DFT results

Calculations on Ti2AlC (R-3m) with MS2 yield an atomic volume of 13.9 Å³/atom.